Calculated properties

[r2SCAN+rVV10] WCl5 on pristine hexagonal wurtzite ZnO(10-10), non-dissociative adsorption, θ = 0.75 nm⁻² (remark: a bond of the surface opens): shortest interfacial Cl-Zn bond, adsorbate Cl to substrate Zn = 2.25 Å, shortest interfacial W-O bond, adsorbate W to substrate O = 1.88 Å, largest W-Cl bond length change upon adsorption = 0.345 Å